Calculated properties

| Formula | Symmetry | Functional | Plasma frequency [eV] | RMS Fermi velocity [×10⁵ m/s] | Bulk resistivity × electron mean free path [×10⁻¹⁶ Ω m²] | Smallest intraband plasma frequency [eV] | Maximum Drude plasma frequency [eV] | ρλ along the most favorable axis [×10⁻¹⁶ Ω m²] |
|---|---|---|---|---|---|---|---|---|
| La3Ru3Zn8 | Immm | r²SCAN | 3.24 | 3.93 | 19.7 | 2.49 | 4.16 | 12.8 |
| Rh3Y2Zr | P-3m1 | r²SCAN | 4.60 | 5.31 | 13.4 | 4.44 | 4.68 | 13.0 |